First-principles data

| Compound | Symmetry | Method | Result |
|---|---|---|---|
| Ba2Pt4ZnIn3 | P-4m2 | DFT (r2SCAN) | unscreened plasma energy of free electrons 4.44 eV; least unscreened plasma energy over polarisations 3.16 eV; lowest plasmon 10.50 eV; plasmonic quality −ε1/ε2 at 633 nm 0.62; sunlight absorbed by an opaque piece 38 %; daylight through a 10 nm film 38 % |
| C₈H₇Br₂NO | No. 14 | r2SCAN+rVV10 | electron effective mass 12.00 electron masses |
| YRhGaAl₄ | No. 123 | DFT (r2SCAN) | nearest neighbours (Rh–Al) 2.51 Å; nearest neighbours (Ga–Al) 3.00 Å; nearest neighbours (Y–Al) 3.00 Å |
| C₂₀H₁₆Br₂CuN₈O₈ | No. 2 | r2SCAN+rVV10 | electrons per atom (filled shells, N 2p) 3.7; band centre from the valence band top (filled shells, N 2p) -5.86 eV; electrons per atom (filled shells, H 1s) 0.6; band centre from the valence band top (filled shells, H 1s) -7.52 eV; electrons per atom (filled shells, Br 4p) 4.9; band centre from the valence band top (filled shells, Br 4p) -2.66 eV |
| Cs₃Gd(PO₄)₂ | No. 4 | DFT (r2SCAN) | shear modulus 16.5 GPa; Young's modulus 43.4 GPa; Poisson ratio 0.32; density 4.54 g/cm³; hydrostatic bulk modulus 39.6 GPa; universal anisotropy index 0.08 |
| TiCoCuIn | F-43m | DFT (r2SCAN) | mean Bader charge (Ti) 1.31 e; mean Bader charge (Co) -0.68 e; mean Bader charge (Cu) -0.62 e; mean Bader charge (In) -0.01 e |
| CsC₂N₅ | No. 15 | r2SCAN shifted to the HSE06 gap | refractive index at long wavelengths 1.69; electronic permittivity 2.85; refractive index at 589 nm 1.72; birefringence at long wavelengths 0.435; birefringence at 589 nm 0.475; Abbe number 33 |
| Mn₆SiB₂ | No. 71 | DFT (r2SCAN) | electrons per atom (filled shells, Mn 3d) 5.8; band centre from the Fermi level (filled shells, Mn 3d) -2.74 eV; electrons per atom (filled shells, Si 3p) 3.2; band centre from the Fermi level (filled shells, Si 3p) -4.64 eV; electrons per atom (filled shells, B 2p) 2.8; band centre from the Fermi level (filled shells, B 2p) -4.72 eV |
| C₁₆H₁₂HgN₆O₄ | No. 2 | r2SCAN+rVV10 | mean Bader basin volume (Hg) 21.1 Å³; mean Bader basin volume (C) 9.9 Å³; mean Bader basin volume (O) 16.0 Å³; mean Bader basin volume (N) 14.1 Å³; mean Bader basin volume (H) 6.2 Å³ |
| LaPdGa | No. 62 | DFT (r2SCAN) | quadrupole coupling size (Pd) 244 MHz; highest NQR line (Pd) 73.3 MHz; field gradient Vzz (Ga) -4.15 ×10²¹ V/m²; field gradient's asymmetry (Ga) 1; quadrupole coupling size (Ga) 17.1 MHz; highest NQR line (Ga) 9.89 MHz |
| NiSnSe | Pca21 | DFT (r2SCAN) | states at Fermi level with spin-orbit coupling 0.12 per eV per atom |
| K₃Pt₂O₆ | No. 148 | DFT (r2SCAN) | sizes of spin moments (with spin-orbit coupling, Pt) 0.00 μB; net spin moment (with spin-orbit coupling) 0.00 μB per formula unit |
| Na₃Y₃ZrS₈ | No. 166 | DFT (r2SCAN) | hole mass (in the ab plane) 0.79 m_e; hole mass (along c) 2.8 m_e |
| Sc3Mg2Pd2 | C2/m | DFT (r2SCAN) | permittivity at 633 nm (ε1) -4.3; permittivity at 633 nm (ε2) 16 |
| Zr₃Ru₂Pt | No. 123 | DFT (r2SCAN) | unscreened plasma energy of free electrons 5.01 eV; least unscreened plasma energy over polarisations 4.69 eV; lowest plasmon 11.95 eV; plasmonic quality −ε1/ε2 at 633 nm 0.01; sunlight absorbed by an opaque piece 41 %; daylight through a 10 nm film 28 % |
| Sr2Mg6Zn3 | P-62m | DFT (r2SCAN) | electrons per atom (filled shells, Zn 3d) 10; band centre from the Fermi level (filled shells, Zn 3d) -7.30 eV |